DFT results

DFT (PBEsol) run on Ni3CoFe (space group Cm, monoclinic) finished: ΔH_mix relative to Fe2Ni3 (C2/m) and Co2Ni3 (C2/m) = -10.07 meV per atom, VRH Poisson's ratio = 0.293, aggregate compressional wave velocity V_P = 6.367 km/s, transverse sound velocity v_t of the polycrystalline aggregate = 3.447 km/s, Debye temperature (elastic) = 522.1 K